Simulation summary

r2SCAN+rVV10 run on monoclinic Ga2TeS2 (Cc) finished: electron effective mass m* = 0.31 m₀
r2SCAN+rVV10 run on triclinic Cs2Zn5(HPO4)6·4H2O (P-1) finished: electron effective mass m* = 0.51 m₀
r2SCAN+rVV10 run on orthorhombic Sn2(BF4)F3 (Pnma) finished: electron effective mass m* = 0.84 m₀
r2SCAN+U run on trigonal Sr3CoRu2O9 (P-3m1) finished: electron effective mass m* = 4.40 m₀
r2SCAN run on hexagonal Gd3(SeO3)4F (P63mc) finished: electron effective mass m* = 9.90 m₀
r2SCAN+rVV10 run on Sr3BiP (Pm-3m) finished: electron effective mass m* = 0.07 m₀
r2SCAN+rVV10 run on trigonal CsKPH (P3m1) finished: electron effective mass m* = 0.35 m₀
r2SCAN+U run on triclinic LiCrMo2O8 (P-1) finished: electron effective mass m* = 5.30 m₀